Simulation summary

With PBEsol, we obtain for Ge diffusion in bulk hcp Ru (remark: the same calculation in r2SCAN missed its lab check) a Q (formation + migration) of 4.74 eV.

Calculations on bulk diffusion of Be in fcc Rh with PBEsol (remark: the same calculation in r2SCAN missed its lab check) yield a Q (formation + migration) of 3.36 eV.

With r²SCAN, we obtain for Y grain-boundary diffusion in the Σ = 11 (113)[1-10] symmetric tilt GB of FCC Ir (remark: this method missed its lab check) a Q along [1-10] (formation + migration) of 3.57 eV, a Q along [33-2] (formation + migration) of 4.22 eV, an activation energy in the easiest direction minus the bulk value of -0.13 eV and an activation energy in the easiest direction minus the bulk value, plus the segregation energy of -1.43 eV.

Calculations on W diffusion along the Ru(0001)/N-terminated TiN(111) coincidence interface (commensurate 16:13 interface supercell, rotated 13.9°, TiN strained 0.3%/0.3%) with r²SCAN (remark: this method missed its lab check; an idealized interface) yield a Q along [2-1-10] (formation + migration) of 3.48 eV, a Q along [01-10] (formation + migration) of 3.48 eV, an activation energy in the easiest direction minus the bulk value of -1.79 eV and an activation energy in the easiest direction minus the bulk value, plus the segregation energy of -2.66 eV.